CoAu₃Al₆ (space group P3m1), Au-site Cu (next to 7 Al), 1 out of 12 / DFT-r2SCAN / substitution energy E_sub 0.42 eV
B33 ZrAl, Zr-site Ta, 1 out of 12 / DFT-HSE06 / substitution energy E_sub 0.60 eV
diplatinum silicide (space group P31m), Si-site Fe (9-fold site), 1 out of 9 / DFT (LDA) (remark: doubtful: it includes the strain energy of another functional's geometry) / substitution energy E_sub 2.56 eV
MgZrPtPd (space group F4̄3m), Mg-site Cu, 1 out of 8 / OFR2 (remark: doubtful: it includes the strain energy of another functional's geometry) / substitution energy E_sub 0.93 eV
InVO4 (space group Cmcm), Ga substituting for V, 1 in 6 / r2SCAN+D3(BJ)-ATM (remark: doubtful: it includes the strain energy of another functional's geometry) / substitution energy E_sub 6.68 eV
Fe₅Co₃Pt₈ (space group Pm), Fe-site Ru (site 3 of 5), 1 out of 10 / DFT-r2SCAN / substitution energy E_sub 0.97 eV
RuAl2 (space group Fddd), Ti substituting for Ru, 1 in 8 / DFT-PBEsol (remark: doubtful: the cell isn't fully relaxed) / substitution energy E_sub 2.61 eV
Sr₃BSbO₃ (space group P6₃/mmc), Sb-site Bi, 1 out of 6 / DFT-PBEsol / substitution energy E_sub 0.33 eV
2H-TaSe2 (space group P63/mmc), Sb substituting for Se, 1 in 16 / r2SCAN+D3(BJ) (remark: doubtful: the cells may differ in a second way, such as a distortion that only some of them made, so their differences needn't come from the stated change) / substitution energy E_sub 2.27 eV
scandium orthovanadate (space group C2/c), vanadium-site Ag, 1 out of 4 / DFT-PBEsol (remark: doubtful: two programs disagree under PBEsol) / substitution energy E_sub 11.03 eV
β-molybdenum digermanide (space group I4/mmm), Mo-site La, 1 out of 9 / DFT-HSE06 / substitution energy E_sub 3.04 eV
Ge₇SSe₂Te₄ (space group Cm), Te-site As (site 2 of 4), 1 out of 12 / rMS-RPBEl (remark: doubtful: it includes the strain energy of another functional's geometry) / substitution energy E_sub 0.75 eV
Sr₂Cu₃ZnSn₄ (space group C222), Sn-site In (site 1 of 3), 1 out of 12 / DFT-PBEsol / substitution energy E_sub 0.19 eV
Cu₂ZnGeTe₄ (space group I4̄), Cu-site Nb (site 2 of 2), 1 out of 8 / SCAN+rVV10 (remark: doubtful: it includes the strain energy of another functional's geometry) / substitution energy E_sub 1.46 eV
Cu₂Al₃ (space group P3̄m1), Cu-site Zn, 1 out of 12 / r2SCAN+rVV10 / substitution energy E_sub 1.14 eV
wolframite indium orthotantalate, Ta-site Cu, 1 out of 4 / PET-OMat-S (machine-learned potential) / substitution energy E_sub 11.90 eV